DFT results

PBEsol gives CaO₂V (C2/m) a lattice constant a of 5.405 angstrom, a lattice parameter b of 3.224 angstrom and a c lattice constant of 5.389 angstrom.